{"formula": "tetragonal Al2Pt9Y", "sg": "P4/mmm", "xc": "r2SCAN meta-GGA", "states at the Fermi level per eV per atom of its element (Y 4d)": 0.16, "states at the Fermi level per eV per atom of its element (Pt 5d)": 0.72, "states at the Fermi level per eV per atom of its element (Al 3p)": 0.073}